First-principles data

Formula  Symmetry  Theory  Remark  Theoretical energy difference ΔE (absorption onset minus band gap) [eV]  Direct absorption onset at α = 10 μm⁻¹ [eV]  α_dir(589 nm) [per μm]  Ideal solar cell efficiency η (thickness L = 0.5 μm, direct absorption) [%]
tetragonal Mo2Nd2O7  I41/a  r2SCAN+U shifted to the HSE06 gap  4f levels left out  0.50  1.98  12  17.7